Q: What does rVV10 give for Hf3Ti2S4Se6 in Cm (remark: doubtful: the gap is so narrow that the bands may be crossed or inverted)?
A: The calculated VBM–CBM gap is 0.1 eV.

Task: estimate the r2SCAN meta-GGA result for AgScGe in #189.
Answer: calculated VBM–CBM gap 0.0 eV

Q: What does HSE06 hybrid DFT give for CsAu3Se2 in C2/m?
A: The calculated VBM–CBM gap is 2.8 eV.

Task: estimate the HISS result for the (010) surface of IrPTe in Pca21 (6.1 Å film).
Answer: calculated VBM–CBM gap 1.9 eV

Q: What does HSEsol give for a hexagonal VCsCl3(11-20) slab (10.8 Å film) (remark: not the ground state)?
A: The calculated VBM–CBM gap is 2.6 eV.

Task: estimate the HISS result for NbVO5 in P21/m.
Answer: calculated VBM–CBM gap 4.3 eV

Q: What does MS0 give for a Zn2Mg3(100) slab in #71 (6.6 Å film)?
A: The calculated VBM–CBM gap is 0.0 eV.

Q: What does HSE12s give for a Ga3NiSr(100) slab in #107 (6.4 Å film)?
A: The calculated VBM–CBM gap is 0.0 eV.

Q: What does HSE06 hybrid DFT give for PtRh2Ru in #139?
A: The calculated VBM–CBM gap is 0.0 eV.

Task: estimate the HSE12s result for a Co3ZrHf2(110) slab in #123 (8.8 Å film).
Answer: calculated VBM–CBM gap 0.0 eV

Task: estimate the HSE06 hybrid DFT result for a (001)-oriented film of Ni2Co6Fe (about 10 Å thick (on the ordered crystal's own axes), with Pd for the outermost Co).
Answer: calculated VBM–CBM gap 0.0 eV

Task: estimate the HSE06 hybrid DFT result for a (100)-oriented film of ZrYGe (about 8 Å thick (on the ordered crystal's own axes)).
Answer: calculated VBM–CBM gap 0.0 eV

Q: What does HSE06 hybrid DFT give for InRuZr6 in #148?
A: The calculated VBM–CBM gap is 0.0 eV.

Task: estimate the r2SCAN meta-GGA result for La8P8Se7S in Pm.
Answer: calculated VBM–CBM gap 0.7 eV

Task: estimate the r2SCAN meta-GGA result for a SnGe3C2(11-20) slab in #156 (7.2 Å film).
Answer: calculated VBM–CBM gap 0.0 eV

Q: What does HISS give for a SnV4C2Se(11-20) slab in #187 (4.6 Å film)?
A: The calculated VBM–CBM gap is 0.0 eV.

Task: estimate the EV93 result for Ni4ZrHf2As4 in #121.
Answer: calculated VBM–CBM gap 0.5 eV

Q: What does HSE06 hybrid DFT give for SnPtRhSc in #119?
A: The calculated VBM–CBM gap is 0.0 eV.

Q: What does PBEsol+DMFT give for Pd7Fe5 in #12?
A: The calculated VBM–CBM gap is 0.0 eV.

Task: estimate the BLYP result for an Ag5La4Ca(110) slab in #123 (10.5 Å film).
Answer: calculated VBM–CBM gap 0.0 eV

Q: What does B3PW91 give for SnAg2S2Te in #36?
A: The calculated VBM–CBM gap is 1.3 eV.

Q: What does HSEsol give for a PtSnO4(100) slab in #65 (6.5 Å film)?
A: The calculated VBM–CBM gap is 1.7 eV.

Q: What does GGA-PBEsol give for HfZr3P3O in Immm?
A: The calculated VBM–CBM gap is 0.0 eV.

Q: What does HSE06 hybrid DFT give for a Hf3Ca2O8(100) slab in #12 (15.7 Å film)?
A: The calculated VBM–CBM gap is 4.5 eV.

Q: What does HSE06 hybrid DFT give for Yb6O6Se2S in #162 (remark: doubtful: two programs disagree under PBEsol; 4f levels left out)?
A: The calculated VBM–CBM gap is 3.3 eV.

Task: estimate the HSE06 hybrid DFT result for YAgSeTe in C2/m.
Answer: calculated VBM–CBM gap 2.3 eV

Task: estimate the N12 result for an AlCdSbS(11-20) slab in #160 (4.3 Å film).
Answer: calculated VBM–CBM gap 2.2 eV

Task: estimate the HISS result for TiMn2Se4 in #8 (remark: doubtful).
Answer: calculated VBM–CBM gap 0.3 eV

Task: estimate the DFT-LDA result for a Cu2Ag3(11-20) slab in #166 (11.1 Å film).
Answer: calculated VBM–CBM gap 0.0 eV

Q: What does HSE06 hybrid DFT give for BaEr2NiO5 in Immm (remark: doubtful)?
A: The calculated VBM–CBM gap is 2.6 eV.

Q: What does GGA-PBEsol give for a GaCu2Ti3(110) slab in #123 (3.9 Å film)?
A: The calculated VBM–CBM gap is 0.0 eV.

Task: estimate the DFT-LDA result for a SnIr2Sr2(100) slab in #15 (9.9 Å film).
Answer: calculated VBM–CBM gap 0.0 eV